DFT results

second transition state in the aqueous oxidation of the Si-H bond of SiH2F-H by peracetic acid, 3 further explicit waters, etchant at 1 mol/L, multistep oxidation; at this point: H-O forms, Si-H breaks, O-O breaks and H transfer | ωB97M-V/SMD//B3LYP-D4 | Si–H(leaving group) Wiberg bond index 0.62 | q_IAO(central Si) 1.15 e | leaving-hydrogen IAO charge -0.20 e
aqueous SiHF2-H, before any attack on the bond shown by the dash | ωB97M-V/SMD//B3LYP-D4 | Si–H(leaving group) Wiberg bond index 0.89 | q_IAO(central Si) 1.54 e | leaving-hydrogen IAO charge -0.19 e | orbital energy of the HOMO -12.052 eV | ε_LUMO (orbital may be diffuse) 1.120 eV
second transition state in the aqueous cleavage of the Si-H bond of Si(GeH3)2(OH)-H (a cluster model of SiGe) by HF, 3 further explicit waters, etchant at 1 mol/L, associative path; at this point: Si-H breaks and H transfer | ωB97M-V/SMD//B3LYP-D4 | Si–H(leaving group) Wiberg bond index 0.37 | q_IAO(central Si) 1.06 e | leaving-hydrogen IAO charge -0.28 e
first intermediate in the aqueous cleavage of the Si-H bond of Si(OH)F2-H by OH⁻, 3 further explicit waters, etchant at 1 mol/L, associative path; at this point: adduct | ωB97M-V/SMD//B3LYP-D4 | Si–H(leaving group) Wiberg bond index 0.81 | q_IAO(central Si) 1.72 e | leaving-hydrogen IAO charge -0.26 e
second transition state in the aqueous cleavage of the Si-H bond of Si(GeH3)(OH)2-H (a cluster model of SiGe) by OH⁻, 3 further explicit waters, etchant at 1 mol/L, associative path; at this point: Si-H breaks and H transfer | ωB97M-V/SMD//B3LYP-D4 | Si–H(leaving group) Wiberg bond index 0.23 | q_IAO(central Si) 1.49 e | leaving-hydrogen IAO charge -0.53 e
intermediate in the aqueous oxidation of the Si-H bond of Si(OSiH3)3-H (a cluster model of silicon's native oxide) by ClO⁻, 3 further explicit waters, etchant at 1 mol/L, multistep oxidation; at this point: adduct | ωB97M-V/SMD//B3LYP-D4 | Si–H(leaving group) Wiberg bond index 0.78 | q_IAO(central Si) 1.60 e | leaving-hydrogen IAO charge -0.23 e
first transition state in the aqueous oxidation of the Si-H bond of Si(GeH3)2(SiH3)-H (a cluster model of SiGe) by HO2⁻, 3 further explicit waters, etchant at 1 mol/L, multistep oxidation; at this point: Si-O forms | ωB97M-V/SMD//B3LYP-D4 | Si–H(leaving group) Wiberg bond index 0.84 | q_IAO(central Si) 0.20 e | leaving-hydrogen IAO charge -0.21 e | WBI(Si–O, forming) 0.16
transition state in the aqueous cleavage of the Si-H bond of Si(SiH3)3-H (a cluster model of silicon) by two HF, 3 further explicit waters, etchant at 1 mol/L, its parts already together, direct path with no adduct; at this point: Si-F forms, Si-H breaks and 5 H transfers | ωB97M-V/SMD//B3LYP-D4 | Si–H(leaving group) Wiberg bond index 0.42 | q_IAO(central Si) 0.35 e | leaving-hydrogen IAO charge -0.29 e | WBI(Si–F, forming) 0.36
intermediate in the aqueous cleavage of the Si-H bond of SiHF2-H by water, 3 further explicit waters, in pure water, associative path; at this point: adduct | ωB97M-V/SMD//B3LYP-D4 (remark: a structure keeps a stray imaginary mode) | Si–H(leaving group) Wiberg bond index 0.85 | q_IAO(central Si) 1.46 e | leaving-hydrogen IAO charge -0.25 e | Wiberg bond index (WBI) for the new Si-O bond 0.64
the first transition state in the aqueous oxidation of the Si-H bond of SiH2(GeH3)-H (a cluster model of SiGe) by H2O2, 3 further explicit waters, etchant at 1 mol/L, multistep oxidation; at this point: Si-O forms and 2 H transfers | ωB97M-V/SMD//B3LYP-D4 | Si–H(leaving group) Wiberg bond index 0.82 | q_IAO(central Si) 0.53 e | leaving-hydrogen IAO charge -0.26 e | WBI(Si–O, forming) 0.26
intermediate in the aqueous cleavage of the Si-H bond of Si(GeH3)2(SiH3)-H (a cluster model of SiGe) by water, 3 further explicit waters, in pure water, associative path; at this point: adduct | ωB97M-V/SMD//B3LYP-D4 | Si–H(leaving group) Wiberg bond index 0.90 | q_IAO(central Si) 0.48 e | leaving-hydrogen IAO charge -0.15 e | Wiberg bond index (WBI) for the new Si-O bond 0.42
the transition state in the aqueous cleavage of the Si-H bond of Si(SiH3)3-H (a cluster model of silicon) by HF, 3 further explicit waters, etchant at 1 mol/L, direct path with no adduct; at this point: Si-F forms, Si-H breaks and 4 H transfers | ωB97M-V/SMD//B3LYP-D4 | Si–H(leaving group) Wiberg bond index 0.42 | q_IAO(central Si) 0.37 e | leaving-hydrogen IAO charge -0.31 e | WBI(Si–F, forming) 0.39
first intermediate in the aqueous cleavage of the Si-H bond of SiH(SiH3)2-H (a cluster model of silicon) by OH⁻, 2 further explicit waters, etchant at 1 mol/L, associative path; at this point: adduct | ωB97M-V/SMD//B3LYP-D4 | Si–H(leaving group) Wiberg bond index 0.72 | q_IAO(central Si) 0.40 e | leaving-hydrogen IAO charge -0.29 e | Wiberg bond index (WBI) for the new Si-O bond 0.36
second intermediate in the aqueous cleavage of the Si-H bond of Si(SiH3)F2-H (a cluster model of silicon) by HF2⁻, 3 further explicit waters, etchant at 1 mol/L, associative path; at this point: adduct | ωB97M-V/SMD//B3LYP-D4 | Si–H(leaving group) Wiberg bond index 0.78 | q_IAO(central Si) 1.43 e | leaving-hydrogen IAO charge -0.30 e
the first transition state in the aqueous cleavage of the Si-H bond of Si(OH)-H on an edge of a ten-atom cage cut from silicon and capped with H, as on a (100) face (a cluster model of silicon) by HF2⁻, 3 further explicit waters, etchant at 1 mol/L, associative path; at this point: Si-F forms and 2 H transfers | ωB97M-V/SMD//B3LYP-D4 | Si–H(leaving group) Wiberg bond index 0.82 | q_IAO(central Si) 0.79 e | leaving-hydrogen IAO charge -0.24 e | WBI(Si–F, forming) 0.18
the second transition state in the aqueous cleavage of the Si-H bond of SiH(SiH3)2-H (a cluster model of silicon) by HF with acetic acid, 3 further explicit waters, etchant at 1 mol/L, its parts already together, associative path; at this point: Si-H breaks and 2 H transfers | ωB97M-V/SMD//B3LYP-D4 | Si–H(leaving group) Wiberg bond index 0.42 | q_IAO(central Si) 0.55 e | leaving-hydrogen IAO charge -0.29 e
intermediate in the aqueous oxidation of the Si-H bond of Si(OH)2F-H by H2O2, 3 further explicit waters, etchant at 1 mol/L, multistep oxidation; at this point: adduct | ωB97M-V/SMD//B3LYP-D4 | Si–H(leaving group) Wiberg bond index 0.81 | q_IAO(central Si) 1.68 e | leaving-hydrogen IAO charge -0.23 e
second transition state in the aqueous cleavage of the Si-H bond of Si(AsH2)(SiH3)(OH)-H (a cluster model of silicon with arsenic) by OH⁻, 3 further explicit waters, etchant at 1 mol/L, associative path; at this point: Si-H breaks | ωB97M-V/SMD//B3LYP-D4 | Si–H(leaving group) Wiberg bond index 0.07 | q_IAO(central Si) 1.14 e | leaving-hydrogen IAO charge -0.57 e
second transition state in the aqueous oxidation of the Si-H bond of Si(SiH3)(CH3)(OH)-H (a cluster model of silicon with carbon) by HO2⁻, 3 further explicit waters, etchant at 1 mol/L, multistep oxidation; at this point: H-O forms, Si-H breaks, O-O breaks and H transfer | ωB97M-V/SMD//B3LYP-D4 | Si–H(leaving group) Wiberg bond index 0.53 | q_IAO(central Si) 1.20 e | leaving-hydrogen IAO charge -0.21 e
first transition state in the aqueous oxidation of the Si-H bond of Si(SiH3)2(OH)-H (a cluster model of silicon) by peracetic acid, 3 further explicit waters, etchant at 1 mol/L, multistep oxidation; at this point: Si-O forms | ωB97M-V/SMD//B3LYP-D4 | Si–H(leaving group) Wiberg bond index 0.85 | q_IAO(central Si) 0.69 e | leaving-hydrogen IAO charge -0.21 e | WBI(Si–O, forming) 0.17
transition state in the aqueous oxidation of the Si-H bond of Si(SiH3)3-H (a cluster model of silicon) by peracetic acid with HF, 3 further explicit waters, etchant at 1 mol/L, its parts already together, one-step oxidation; at this point: Si-O forms, H-O forms, Si-H breaks, O-O breaks and 4 H transfers | ωB97M-V/SMD//B3LYP-D4 (remark: probably too high, as this functional overestimates saddles with a long O-O bond) | Si–H(leaving group) Wiberg bond index 0.62 | q_IAO(central Si) 0.04 e | leaving-hydrogen IAO charge 0.02 e | WBI(Si–O, forming) 0.12
the third transition state in the aqueous cleavage of the Si-H bond of Si(GeH3)F2-H (a cluster model of SiGe) by F⁻, 3 further explicit waters, etchant at 1 mol/L, associative path; at this point: Si-F forms | ωB97M-V/SMD//B3LYP-D4 | Si–H(leaving group) Wiberg bond index 0.84 | q_IAO(central Si) 1.33 e | leaving-hydrogen IAO charge -0.24 e | WBI(Si–F, forming) 0.14
second transition state in the aqueous cleavage of the Si-H bond of SiHF2-H by F⁻, 3 further explicit waters, etchant at 1 mol/L, associative path; at this point: Si-O forms, Si-H breaks and 3 H transfers | ωB97M-V/SMD//B3LYP-D4 | Si–H(leaving group) Wiberg bond index 0.44 | q_IAO(central Si) 1.59 e | leaving-hydrogen IAO charge -0.29 e | WBI(Si–O, forming) 0.52
the second transition state in the aqueous cleavage of the Si-H bond of Si(OSiH3)2(SiH3)-H (a cluster model of silicon's native oxide) by F⁻, 3 further explicit waters, etchant at 1 mol/L, associative path; at this point: Si-H breaks and H transfer | ωB97M-V/SMD//B3LYP-D4 | Si–H(leaving group) Wiberg bond index 0.14 | q_IAO(central Si) 1.52 e | leaving-hydrogen IAO charge -0.32 e